With PBEsol+SOC, we obtain for In2GaAlP4 in #156 (at p = 6 GPa) a computed smallest direct gap of 0.828 eV.
Calculations on SnZn4Te5 in Imm2 with DFT (r2SCAN) yield a lowest optical phonon at the zone centre (negative if imaginary) of 21.02 cm⁻¹.